First-principles data

HSEsol run on hafnon (HfO4Si), Al_Si–P_Si, ground-state structure at each charge state q (remark: not checked against measurements) finished: trace of the relaxation volume tensor for q = +1, EF at the VBM = 3.2 Å³, relaxation volume (charge state +1, electron reservoir at the CBM) = 6.8 Å³
finite-field PBEsol run on low-cristobalite SiO2(101) (single-silanol coverage: 4.9 nm⁻²), those unreacted O-H bonds that were held in place (4 per cell) around the step Si-O-H* + HfCl4 → Si-O-HfCl3* + HCl (earlier: SiCl4 binds at O-H and loses Cl as HCl, then H2O replaces the grafted group's Cl with OH, releasing HCl (three times)), supercell cross-section 1.6 nm² (remark: not checked against measurements; the product may have lower forms; each bond is taken as a local mode) finished: total IR absorption intensity of these bonds' stretches in the step's product state (E-field along the surface normal) = 30 km/mol
DFT (r2SCAN) run on a-InGaO (In:Ga = 2:1), O atom (of those within 4 Å) whose 1s level changes most at an O vacancy (charge +2) (remark: such values missed their lab check; a learned potential made the glass; some sites aren't minima in HSE06; some sites include a lasting rearrangement of the glass) finished: site-averaged magnitude of C_Q for ¹⁷O (35 sites) = 4.20 MHz, min abs(C_Q) of ¹⁷O over 35 sites = 1.67 MHz, ¹⁷O C_Q magnitude (max of 35 sites) = 6.20 MHz, ¹⁷O NQCC (C_Q) magnitude scatter (1σ, N = 35 sites) = 1.36 MHz, average absolute ¹⁷O quadrupole coupling constant C_Q for the 11 sites where O is bonded to 2 In and 1 Ga = 4.83 MHz, average absolute ¹⁷O quadrupole coupling constant C_Q for the 7 sites where O is bonded to 2 In and 2 Ga = 2.81 MHz
PBEsol ΔSCF on r2SCAN+rVV10 geometries run on hydroxylated monoclinic HfO2(001) surface (7.6 bridging OH/nm²), surface Hf atom (bonded to 6 O, and to O of the adsorbate; 1.1 Å below the adsorbate-free surface's top heavy atom) beside intact adsorbed MoO2Cl2, coverage = 0.95/nm2 (remark: its lab check passed, but had no case like this; its calibration, in a metal, may not carry over; less sure for a transition metal in a compound) finished: Hf 4f7/2 core ionization energy (relative to the vacuum level of the surface with no adsorbate, calibrated using one experimental peak) = 21.36 eV
one-shot HSE06 on r2SCAN+rVV10 orbitals and geometries run on a free-standing (-111) film of 6 cation layers cut from monoclinic (P21/c) ZrO2, with 2 H2O taken up on each face, doped with 2 N for O and 1 O vacancy per 44 Å² cell, dopants in the middle layers (remark: not checked against measurements; sensitive to the arrangement of H; the k-mesh can miss a band edge) finished: ionization energy (IE) on the side with the higher vacuum energy = 7.15 eV, ionisation energy on the lower-vacuum-level side = 6.92 eV, electron affinity χ on the side with the higher vacuum level = 2.79 eV, E_vac − E_CBM on the side where the vacuum level is lower = 2.56 eV, computed band gap (counting any surface states) = 4.36 eV
hybrid DFT (HSE06) run on MgSe2Zn (P-4m2), Cr_Zn, ordered phase of the alloy finished: shortest Cr–Se bond length, q = +1 = 2.43 Å, distance of the Cr atom from the lattice site, charge +1 = 0.13 Å
r2SCAN+rVV10 run on clean Si-Co-Si trilayer-terminated CoSi2(111), surface Si atom (bonded to 3 Co and Si, and to Ni of the adsorbate; 0.1 Å above the adsorbate-free surface's top heavy atom) beside intact adsorbed NiCp2, coverage = 0.91/nm2 (remark: partly dissociated, with a bond stretched by over 18%) finished: shortest Si–Co bond length = 2.23 Å, largest bond length d(Si–Co) = 2.31 Å, silicon–silicon bond length = 2.57 Å, Si–Ni(ads) bond length = 2.30 Å
r2SCAN-D4//ωB97X-D3(BJ) run on vapor-phase conversion of MoO2F2 and SiH2I2 into MoO2FI and SiH2FI by exchange of ligands (remark: not checked against measurements) finished: enthalpy of the singlet transition state relative to the separated reactants at 298 K = 39.5 kJ/mol
HSE06 on r2SCAN+rVV10 geometries run on Ce-substituted Pca2₁ ZrO2, 12.5% of cation sites, +2% biaxial strain relative to the polar phase's (001) plane, lowest-energy orientation for this phase, one Zr28Ce4O64 SQS cell (remark: not checked against measurements) finished: computed band gap (counting any defect levels) = 3.80 eV
HSE06-D3(BJ)//r2SCAN+rVV10 run on fluorinated m-ZrO2(-111), F areal density 18.0 × 10¹⁴ cm⁻², reaction Zr* + 4 F* + Si(CH3)3(OCH3)(g) → Zr vacancy + ZrF3(OCH3)(g) + SiF(CH3)3(g) at a top Zr atom (originally bonded to 6 F; already out on the surface, 6.4 Å from its lattice site), restructured surface, 1.33 nm² supercell (remark: r2SCAN+rVV10 missed its lab check on which materials etch; the surface has many rebuilt forms, and lower ones may exist; the surface is metastable, as it has a lower form) finished: overall ΔE per removed atom = 2.27 eV
DFT (r2SCAN) run on β-Ga2O3, Ge_Ga–O_i, charge +1, at a 6-fold site of Ga and a 3-fold site of O, C1 symmetry, atom: the defect's O, with 1 O and 1 Ge as neighbours finished: bond angle θ(O-O-Ge) = 111 deg
DD-PBE0 on HSE06 geometries run on rutile O2Sn (P4_2/mnm), N_O–Sb_Sn, Q = +1, S = 1/2, point group ~Cs finished: total net spin on nitrogen atoms = 0.93 electrons, total net spin on oxygen atoms = 0.09 electrons, total net spin on antimony atoms = -0.01 electrons, total net spin on tin atoms = -0.01 electrons
DFT (r2SCAN) run on Zn+Sn co-substituted GaN in the zinc blende structure (cation site fractions: Zn 8.33%, Sn 8.33%), zero pressure, one Ga40Zn4Sn4N48 SQS (remark: not checked against measurements) finished: relative energy with respect to the wurtzite phase = -0.6 meV per formula unit
LAK on r2SCAN geometries run on a-InGaO (In:Ga = 1:5), O atom (bonded to 3 Ga; 3.29 Å from the defect) at an O vacancy (charge +2; the missing O was bonded to 3 Ga; nearest metals Ga at 1.9 Å, Ga at 2.2 Å, Ga at 2.8 Å, Ga at 3.0 Å and Ga at 3.3 Å) (remark: such values missed their lab check; a learned potential made the glass; includes a lasting rearrangement of the glass) finished: ¹⁷O quadrupolar coupling constant C_Q = 5.43 MHz
r2SCAN+rVV10 on rev-vdW-DF2 geometries run on H/Ge(100)-(2×1) (1 H on each dimer atom), ordered monolayer of the alkene C13H24 (Ge-H* + R-CH=CH2 → Ge-CH2CH2R*, R = undec-10-enyl), 1-molecule cell, 3.13 molecules/nm² (remark: this kind of calculation missed its lab check; such changes were mostly too negative) finished: WF shift vs. uncoated substrate (flat-band vacuum-level step) = -0.51 eV
ωB97M-V//ωB97X-D3(BJ) run on gas-phase dissociation InCp3⁺ → InCp2 + Cp⁺ (remark: not checked against measurements) finished: 0 K dissociation energy = 3.01 eV
RPBE//rev-vdW-DF2 run on SiH4* → SiH3* + H* over RuSi(110) in the CsCl structure type, Ru/Si-terminated, carrying 2.1 TMM/nm², 0.97 nm² cell, tmm: trimethylenemethane finished: Ea,rev (from separately adsorbed products) = 0.47 eV, ETS − E(gas-phase reactant) = -0.56 eV
HSE06 on r2SCAN geometries run on a-GaZnO (Ga:Zn = 2:1), Ga atom (bonded to 4 O; 3.82 Å from the defect) at interstitial H (charge +1; as a hydroxyl; nearest metals Zn at 2.4 Å, Zn at 2.5 Å, Ga at 2.6 Å, Zn at 2.7 Å and Ga at 3.0 Å) (remark: such values missed their lab check; a learned potential made the glass; includes a lasting rearrangement of the glass) finished: ⁷¹Ga quadrupole coupling constant (C_Q) = -13.4 MHz
BEEF-vdW on rescaled rev-vdW-DF2 geometries run on inward diffusion of F at the Sc-terminated ScSi(010) surface, axes c < a < b, the most weakly bound atom of an adsorbed layer of 5.2 F atoms/nm² (3 per cell), with the others left on the surface, from its most stable site up to 2.15 Å deep to that 2.15 to 4.3 Å deep (remark: not checked against measurements; not the effective barrier, as the route passes a lower minimum that would trap the atom) finished: transition-state energy relative to the initial state, excluding zero-point energy = 0.13 eV
ωB97M-V//ωB97X-D3(BJ) run on gas-phase dissociative ionization e⁻ + MnCp(CO)(PF3) → MnCp(PF3) + CO⁺ + 2 e⁻ (remark: not checked against measurements; a ground state's spin is unsure) finished: Eth (thermochemical, 0 K) = 15.31 eV
LAK on r2SCAN geometries run on a-GaZnO (Ga:Zn = 1:5), Zn atom (bonded to 4 O; 3.96 Å from the defect) (the higher in coupling of 2 such) at an O vacancy (charge +2; the missing O was bonded to 1 Ga and 3 Zn; nearest metals Zn at 2.3 Å, Zn at 2.4 Å, Zn at 2.5 Å, Ga at 3.1 Å and Zn at 3.4 Å) (remark: such values missed their lab check; a learned potential made the glass; includes a lasting rearrangement of the glass) finished: nuclear quadrupole coupling constant C_Q of ⁶⁷Zn = 31.1 MHz
DFT (r2SCAN) run on amorphous indium gallium zinc oxide with an atomic ratio of In:Ga:Zn = 2:1:3, O atom (bonded to 1 Ga and 3 Zn; 3.50 Å from the defect) at interstitial H (charge -1; as a hydroxyl; nearest metals Zn at 2.2 Å, In at 2.4 Å, In at 2.6 Å, Zn at 2.7 Å and Zn at 2.8 Å) (remark: such values missed their lab check; a learned potential made the glass; it may ionize in a larger cell; metals trap two of the electrons, and in HSE06 such forms are almost never as stable as charge +1) finished: ¹⁷O quadrupolar coupling constant C_Q = 2.15 MHz, η (EFG) = 0.76
TASK on r2SCAN+rVV10 geometries run on RuAl(110)/Pca2_1-Hf0.5Zr0.5O2(001)/RuAl(110) heterostructure under short-circuit boundary conditions, thickness 8 cation planes, ordered alloy, CsCl-structured RuAl at the film's in-plane lattice, abrupt single-domain model, polarization from the cubic fluorite reference, 1/2 N per outermost cation added at the top interface, P pointing up, toward the top interface (remark: not checked against measurements) finished: top-contact Schottky barrier for electrons minus that of the stoichiometric contact = -0.33 eV
ωB97X-D3(BJ) run on gas-phase protolysis Pt(CH3)2(cod) + PH3 → Pt(CH3)(PH2)(cod) + CH4, cod: 1,5-cyclooctadiene finished: reaction entropy change ΔS at 298 K and a pressure of 1 bar = -8.1 J/(mol K), ΔZPE of reaction = 6.4 kJ/mol
ωB97M-V/SMD//B3LYP-D4 run on first transition state for Nb-O bond cleavage by HF with H3O⁺ in the Nb2O5 cluster model NbO(OH)2-ONbO(OH)2 in water, 3 further explicit waters, etchant at 1 mol/L, its parts already together, a path on which the metal first binds the new group; at this point: Nb-F forms and H transfer finished: Nb(central)–O(leaving) Wiberg index = 0.70, Wiberg bond index (WBI) for the incipient Nb–F bond = 0.08
rev-vdW-DF2 run on reaction Ti(CH3)2Cp2* → Ti(cyclo[CCHCHCHCH])(CH3)2(Cp)* + H* on Si-terminated C54-TiSi2(111) precovered with 8.8 Cl per nm², cell cross-section 1.82 nm^2 (remark: this method missed its lab check on clean surfaces' barriers; the surface itself rearranges; the layer rearranges into a lower form than its reference; the barrier may be far too high, as the path may not begin at the reactant's lowest pose; counts from the reactant's rearranged layer; the top may be too high, as its layer is in a higher form than the reactant's; may include a further rebuilding of the surface) finished: reaction barrier measured from the adsorbed reactant = 2.81 eV
DFT (PBEsol) run on Al3Ti (I4/mmm), randomly placed Ti atoms on Al sites, D022 structure, 12.0 per 100 lattice sites, or 16% of the Al sites, begun with parallel moments (remark: from only two cells; relaxed without spin) finished: atomic RMSD from ideal lattice sites = 0.06 Å, maximum principal strain relative to the perfect crystal at equal volume, in any cell, ±2 percentage points = 1.9 %
r2SCAN+rVV10 run on clean Ir(111), band of the antisymmetric C-H stretch of CH3 bonded to N (the 3rd highest in wavenumber of 3 such; 2 modes per cell) at the reacting site after the step Ti(NMe2)4 → Ti(NMe2)3* + NMe2*, supercell cross-section 1.0 nm² (remark: the product may have lower forms) finished: avg. bond length (stretching bonds) = 1.103 Å, bond-parallel Cartesian force constant k∥ between the two bonded atoms = 26.8 eV/Å²
hybrid DFT (HSE06) run on Al3InP4 (P-43m), Mo_In, ordered phase of the alloy (remark: less sure for a partly filled d or f shell; the host's gap may be too narrow) finished: (1+/0) CTL above the VBM = 1.36 eV, (1+/0) CTL below the CBM = 1.05 eV, (0/1-) CTL above the VBM = 1.90 eV, (0/1-) CTL below the CBM = 0.51 eV
HSE06 on r2SCAN geometries run on amorphous In-Zn oxide (In:Zn = 1:2), O atom (bonded to 4 Zn; 3.32 Å from the defect) at interstitial H (charge -1; as a hydroxyl; nearest metals Zn at 2.3 Å, Zn at 2.4 Å, In at 2.8 Å, Zn at 3.0 Å and In at 3.0 Å) (remark: such values missed their lab check; a learned potential made the glass; it may ionize in a larger cell; metals trap two of the electrons, and in HSE06 such forms are almost never as stable as charge +1) finished: ¹⁷O quadrupolar coupling constant C_Q = 2.57 MHz
LAK on r2SCAN geometries run on amorphous In-Ga-Zn oxide (In:Ga:Zn = 3:1:1), Zn atom (bonded to 4 O; 3.73 Å from the defect) at an O vacancy holding one H (charge +1; as H on metal; the missing O was bonded to 1 In and 2 Ga; nearest metals Ga at 1.9 Å, Ga at 2.2 Å, In at 2.8 Å, In at 3.4 Å and In at 3.5 Å) (remark: such values missed their lab check; a learned potential made the glass; the sign means little, as η is near 1) finished: nuclear quadrupole coupling constant C_Q of ⁶⁷Zn = -19.5 MHz
HSE06-D3(BJ)//r2SCAN+rVV10 with a ωB97M-V cluster correction run on hydrogen-passivated germanium (001) surface with 2×1 periodicity, reaction H* + H* → H2(g) (recombinative desorption) at facing atoms of two dimer rows (Ge-H and Sn-H), periodic surface cell, 2.56 nm² (remark: r2SCAN+rVV10 missed its lab check on barriers) finished: Ea = 2.29 eV